Simulation summary

Calculations on a Cu interstitial defect (Cu_i) in dimolybdenum carbide [#60] with PBEsol on r2SCAN geometries (remark: not checked against measurements) yield an E_sol(Cu) vs. bulk Cu of 3.87 eV. With RPBE on r2SCAN geometries, we obtain for Cu on Ta's site in Ta4N3 [I4/mmm] (an ordered alloy, the lowest of the inequivalent sites, rich limits set by the pure elements or spontaneous vacancies, ignoring other compounds) (remark: not checked against measurements) a defect formation energy of dissolved Cu, Ta-rich chemical potentials, bulk Cu reference of 1.19 eV and a defect formation energy of dissolved Cu, N-rich chemical potentials, bulk Cu reference of 1.11 eV. Calculations on a C atom (bonded to H, N and C; one of 2 alike) of intact adsorbed pyridine on Ir(111)-(2×2) with 0.25 ML of O in fcc sites (0.98 nm⁻² coverage) with RPBE ΔSCF on r2SCAN+rVV10 geometries (remark: its lab check passed, but had no case like this; at best metastable, as a reacted form is lower) yield a C 1s binding energy (referenced to the Fermi level, calibrated to one measured line) of 284.85 eV. Calculations on the reaction N-H* + AlMe2(OiPr) → N-AlMe(OiPr)* + CH4 (first ligand exchange) on α-cristobalite SiO2(101) with 4.9 × 10¹⁴ NH2 groups per cm² (1.63 nm² simulation cell) with transition-state theory on ωB97M-V//r2SCAN+rVV10 (remark: r2SCAN+rVV10 missed its lab check on barriers; the surface is metastable, as it has a lower form) yield a log10[k(100 °C)/s⁻¹], starting from the adsorbed state of -6.5, a log10[k(200 °C)/s⁻¹], starting from the adsorbed state of -2.6, a log10[k(300 °C)/s⁻¹], starting from the adsorbed state of -0.1 and a log10[k(400 °C)/s⁻¹], starting from the adsorbed state of 1.7. With DFT (r2SCAN), we obtain for an In atom (bonded to 5 O; 3.55 Å from the defect) at an O vacancy (charge 0; the missing O was bonded to 1 In, 1 Ga and 1 Zn; nearest metals Ga at 1.5 Å, In at 1.7 Å, Zn at 2.3 Å, In at 3.2 Å and Zn at 3.4 Å) in amorphous phase of In-Ga-Zn-O with 4:2:3 cation stoichiometry (remark: not checked against measurements; a learned potential made the glass; with the core hole its sign may differ) an In 1s binding energy shift in the initial-state approximation, relative to the In mean in the pristine film of -0.07 eV and a change in the atom's initial-state In 1s binding energy on introducing the defect of 0.11 eV. With PBE0-D3(BJ)/SMD//B3LYP-D4, we obtain for H3PO4 attack on Ge(OH)3-Cl with Ge–Cl cleavage in water (3 extra explicit H2O, [etchant] = 1 M, associative pathway) (remark: this method missed its lab check; the change with temperature is unreliable) a log10 of the per-bond transition state theory rate in s⁻¹ at 80 °C in 1 M etchant of 7.5 and a log10 of the per-bond transition state theory rate in s⁻¹ at 160 °C in 1 M etchant of 6.5. With r2SCAN+rVV10, we obtain for polar orthorhombic (Pca21) ZrO2 with Ti on 9.38% of the cation sites (fully relaxed Zr29Ti3O64 supercell, one special quasi-random structure) a volume per cation of 33.60 Å3 and a mean polar off-site displacement of the anion sublattice from fluorite of 0.259 Å. With HSE06 on r2SCAN geometries, we obtain for an O atom (bonded to 1 In, 1 Ga and 1 Zn; 3.06 Å from the defect) at an O vacancy (charge +2; the missing O was bonded to 1 In, 1 Ga and 1 Zn; nearest metals Ga at 1.8 Å, Zn at 1.8 Å, In at 2.2 Å, Zn at 2.8 Å and Zn at 3.3 Å) in a-InGaZnO4 at a low density of 5.53 g/cm³ (remark: such values missed their lab check; a learned potential made the glass) a ¹⁷O quadrupolar coupling constant C_Q of 4.51 MHz. Calculations on vacant N site near the junction of Si3N4 with the (001) surface of Si (site in the amorphous Si3N4 film, 2.3 Å off interface 2, CN = 3 (Si)) with hybrid DFT (HSE06) (remark: one site in one model) yield a M_tot (spin) for charge state -1 of 0.00 μB and a shortest distance between Si atoms on opposite sides of the vacancy, charge state -1 of 2.46 Å. With transition-state theory on HSE06-D3(BJ)//r2SCAN+rVV10, we obtain for the reaction CH3S* + H* → MeSH at a full inhibitor layer of methanethiol (bound by MeSH + OH* → CH3S* + H2O; 3.3 per nm²) on amorphous HfO2 film surface with an areal OH density of 6.7/nm² (1.19 nm² periodic slab model) (remark: r2SCAN+rVV10 missed its lab check on layers' densities and losses; one patch of a glass that a learned potential made; with estimated vibrations) an Arrhenius desorption energy E_des of the gaseous product, T = 250 °C of 1.38 eV and a 250 °C desorption rate constant of the gaseous product, as log10(k/s⁻¹) of 3.7. With r2SCAN+rVV10, we obtain for a rock-salt MgO supercell with 4 of its 16 Mg atoms replaced by Be (single quasirandom cell, (001) film, biaxial strain ε∥ = -2%, SG P1) (remark: not checked against measurements) an effective coordination number (ECN) of magnesium of 5.7, a largest magnesium shift from the ideal position of 0.23 Å and a largest oxygen shift from the ideal position of 0.29 Å. With TASK on r2SCAN geometries, we obtain for Ge-substituted 3C-SiC (F-43m) at a doping level of 1.8×10²¹ atoms/cm³ (3.7% of Si lattice positions) (regularly spaced neutral dopants, constrained to the pristine r2SCAN cell, no SO coupling) (remark: not checked against measurements) a calculated undoped host band gap of 1.990 eV and a calculated occupied–unoccupied gap of the doped cell on the sampled k-grid of 1.998 eV. Calculations on an ordered monolayer of the thiol C12H10S (R-SH → RS* + ½ H2, R = biphenyl-4-yl) on bare W(110) (4.04 molecules per nm², 2 per cell) with BEEF-vdW on rev-vdW-DF2 geometries (remark: this kind of calculation missed its lab check; such changes were mostly too negative) yield an overlayer-induced change in work function ΔW of -1.55 eV. With RPBE//rev-vdW-DF2, we obtain for the reaction 3 Al(N(CH3)2)3(g) + Ni(CH2CHCH2)Cp(g) → NiAl3(s) + 17/5 CpH(g) + 9 HCN(g) + 173/10 H2(g) (remark: this method missed its lab check, putting depositions too far uphill) an E_elec(products) − E_elec(reactants) of 19.32 eV, a reaction free energy ΔG(T = 200 °C, pi = 1 bar for each gas) of -1.80 eV, a reaction free energy ΔG(T = 300 °C, pi = 1 bar for each gas) of -5.30 eV and a reaction free energy ΔG(T = 400 °C, pi = 1 bar for each gas) of -8.82 eV. With HISS, we obtain for an interfacial Ge dangling bond (Si₂Ge back-bonds) at SiO2 on unstrained Si0.25Ge0.75(001) (0.9 angstroms inside the Si0.25Ge0.75 from interface 1) (remark: one site in one model; shallow levels aren't counted) a charge state with minimum formation energy at the Si0.25Ge0.75 VBM of 0.00 e and an equilibrium charge state with EF at the conduction band edge of Si0.25Ge0.75 of -1 e. Calculations on Pt5AgSi [#123] (single-crystalline, (110) top surface, I ∥ [1-10], specularity parameter p = 0 at all surfaces) with r2SCAN + a Boltzmann size-effect model (remark: not checked against measurements; its bulk resistivity comes from a calculation that missed its lab check) yield a ρ(295 K) of a square wire, w = h = 5 nm of 26.0 micro-ohm cm, a ρ(295 K) of a square wire, w = h = 10 nm of 19.3 micro-ohm cm and a ρ(295 K) of a square wire, w = h = 20 nm of 15.8 micro-ohm cm. Calculations on off-center H on Si's site in TaSi2 [P6222] with RPBE (remark: not checked against measurements) yield a formation energy above that of the most favorable H site, at the Ta-rich extreme where the formation energy of a native defect falls to zero of 0.00 eV, a formation energy above that of the most favorable H site, at the Si-rich extreme where the formation energy of a native defect falls to zero of 2.21 eV and a ΔEf relative to the most stable H site (midpoint chemical potentials) of 0.75 eV. With optB88-vdW//rev-vdW-DF2, we obtain for the reaction HCl* → Cl* + H* on Co/Si-terminated CoSi(100) precovered with 8.5 Cl per nm² (periodic surface cell of 1.17 square nanometres) (remark: not checked against measurements; the surface itself rearranges; the layer rearranges into a higher form than its reference, and a lower one may exist) a ΔrE for separately adsorbed species of 0.49 eV. Calculations on substitutional S at a top-layer Al site of the Al-terminated Al3Ti(110) surface with rev-vdW-DF2 yield a vertical position of S above the clean surface's outermost atoms of -0.26 Å, an off-site displacement of S of 0.26 Å, a shortest d(S–Al) of 2.44 Å, a shortest d(S–Ti) of 2.65 Å, a Bader effective charge of S of -1.45 e and a maximum atomic displacement d_max in the host of 0.11 Å. Calculations on SiO(ads) on CoSi2(111) with Si termination with rev-vdW-DF2 (remark: this method missed its lab check on binding energies) yield a ΔG_ads (harmonic approximation, 200 °C, 10 Pa) of -1.19 eV, a ΔG_ads (harmonic approximation, 300 °C, 10 Pa) of -0.94 eV and a ΔG_ads (harmonic approximation, 400 °C, 10 Pa) of -0.69 eV. With DFT (r2SCAN), we obtain for vacancy-mediated migration of Ta in copper dialuminide [#140] (Al-site substitutional–vacancy pair, vacancy also on the Al site) (remark: not checked against measurements) an impurity–vacancy binding energy (positive if attractive) of 0.68 eV. Calculations on gaseous AlCl2(NEt2)⁻ (doublet, anion of: dichloro(diethylamido)aluminium) with ωB97X-D3(BJ) yield an aluminum–chlorine distance (centre to ligand) of 2.213 Å, an Al–N distance of 1.832 Å, a chlorine–aluminum–chlorine angle of 109 ° and an angle Cl-Al-N of 107 °. With r2SCAN+rVV10, we obtain for Co_5 on bare Si(100)-p(2×2) with tilted (buckled) dimers (not reacted with the substrate) (remark: this method missed its lab check; an atom lies within the surface; rests on an intact structure that is metastable against reacting with the surface; its magnetic state differs between methods; the flat form isn't level) an energy of the heaped or upright form less the flat-lying form of -0.21 eV. Calculations on Ga at the In position (Ga_In) in zinc-blende indium arsenide (uncharged defects at 1E20/cm3, 300 K, relaxation-time approx.) with HSE06 (partly with r2SCAN force constants) + T-matrix and Boltzmann transport (remark: the same calculation in r2SCAN missed its lab check) yield a frequency up to which the spectral thermal conductivity integrates to 50% of κ_lat of 1.1 THz and a cutoff phonon mean free path for 50% accumulation of κ_lat of 450 nm.